DFT results

Calculations on the (112̄0) rhombohedral La₃BiS₃ surface (No. 161) with r2SCAN+rVV10 yield a surface energy σ of 1.01 J/m^2.
Calculations on the (211) orthorhombic RuOs₂O₆ surface (No. 58) with DFT-r2SCAN yield a surface energy σ of 1.68 J/m^2.
Calculations on the (101̄) monoclinic Na₂CoAlO₄ surface (No. 10) (no spin) with DFT-r2SCAN yield a surface energy σ of 1.02 J/m^2.
Calculations on the (101) defect chalcopyrite mercury gallium selenide surface with r2SCAN+rVV10 yield a surface energy σ of 0.52 J/m^2.
With DFT-r2SCAN, we obtain for the (101̄1) trigonal tricobalt tetraselenide surface (No. 162) a surface energy σ of 0.71 J/m^2.
Calculations on the (201̄) monoclinic Ru₂OBr₂Cl₄ surface (No. 8) with r2SCAN+rVV10 (remark: may be polar) yield a surface energy σ of 0.16 J/m^2.
With DFT-r2SCAN, we obtain for the (10-2) surface of Be4Ni3Al5O16 (P1) a surface energy σ of 1.89 J/m^2.
Calculations on the (110) orthorhombic Fr₄RaSr₂CaBi₄ surface (No. 31) with r2SCAN+rVV10 yield a surface energy σ of 0.44 J/m^2.
Calculations on the (710) monoclinic praseodymium trihydride surface (No. 12) with DFT-PBEsol yield a surface energy σ of 0.82 J/m^2.
With DFT-r2SCAN, we obtain for the (01-12) surface of Sc4NbS8 (R-3m) a surface energy σ of 0.48 J/m^2.
With r2SCAN+rVV10, we obtain for the (010) surface of Cr3TeSe2 (Cmcm) a surface energy σ of 0.65 J/m^2.
With DFT-r2SCAN, we obtain for the (0001) hexagonal KV₄S₈ surface (No. 187) a surface energy σ of 0.20 J/m^2.